Simulation summary

Q: What does r2SCAN meta-GGA give for Chevrel-phase TlMo6S8?
A: The net spin moment is 0.00 μB per atom.

Q: What does r2SCAN meta-GGA give for cubic lithium calcium rhodium hydride LiCaRhH6 (F-43m)?
A: The net spin moment is 0.00 μB per atom.

Q: What does r2SCAN meta-GGA give for cubic palladium thallium antimonide PdTlSb (P213)?
A: The net spin moment is 0.00 μB per atom.

Task: estimate the r2SCAN meta-GGA result for monoclinic sodium platinum oxide Na2PtO3 (C2/m).
Answer: net spin moment 0.00 μB per atom

Task: estimate the r2SCAN+rVV10 result for tetragonal thallium fluoride TlF (P4/nmm).
Answer: net spin moment 0.00 μB per atom

Q: What does r2SCAN meta-GGA give for trigonal PbSiTeO6 (P312)?
A: The net spin moment is 0.00 μB per atom.

Task: estimate the r2SCAN+D3 result for XeCl2 (I4/mmm).
Answer: net spin moment 0.00 μB per atom

Task: estimate the r2SCAN meta-GGA result for cubic lithium palladium silicide Li2PdSi (F-43m).
Answer: net spin moment 0.00 μB per atom

Task: estimate the r2SCAN meta-GGA result for rhombohedral magnesium nickel oxide MgNiO3 (R-3).
Answer: net spin moment 0.00 μB per atom

Q: What does HSE06 hybrid DFT give for hexagonal rubidium niobium selenide RbNbSe2 (P63/mmc)?
A: The net spin moment is 0.00 μB per atom.

Q: What does r2SCAN meta-GGA give for hexagonal yttrium palladium boride YPd3B2 (P6/mmm) (remark: the magnetic order is undecided)?
A: The net spin moment is 0.00 μB per atom.

Task: estimate the r2SCAN meta-GGA result for Na3LuF6 (Ia-3).
Answer: net spin moment 0.00 μB per atom

Q: What does r2SCAN meta-GGA give for AcRu4P12 (Im-3)?
A: The net spin moment is 0.00 μB per atom.

Q: What does optB86b-vdW give for β-As2Te3 (R-3m)?
A: The net spin moment is 0.00 μB per atom.

Q: What does r2SCAN+rVV10 give for tetragonal sodium gold telluride Na3AuTe (P4/nmm)?
A: The net spin moment is 0.00 μB per atom.

Task: estimate the r2SCAN meta-GGA result for cubic K3SbO3 (P213).
Answer: net spin moment 0.00 μB per atom

Q: What does HSE06 hybrid DFT give for tetragonal ThOS (P4/nmm)?
A: The net spin moment is 0.00 μB per atom.

Q: What does r2SCAN meta-GGA give for hexagonal Li3Sb (P63/mmc)?
A: The net spin moment is 0.00 μB per atom.

Task: estimate the r2SCAN meta-GGA result for trigonal SnTaSeS (P3m1).
Answer: net spin moment 0.00 μB per atom

Q: What does r2SCAN meta-GGA give for trigonal cesium platinum fluoride Cs2PtF6 (P-3m1)?
A: The net spin moment is 0.00 μB per atom.

Task: estimate the r2SCAN meta-GGA result for rhombohedral Li2BC (R3m).
Answer: net spin moment 0.00 μB per atom

Task: estimate the r2SCAN meta-GGA result for CaMgGeO4 olivine.
Answer: net spin moment 0.00 μB per atom

Task: estimate the optB86b-vdW result for Hg2PdF4 (Immm).
Answer: net spin moment 0.00 μB per atom

Task: estimate the r2SCAN meta-GGA result for tetragonal titanium niobium boride TiNb2B2 (P4/mbm).
Answer: net spin moment 0.00 μB per atom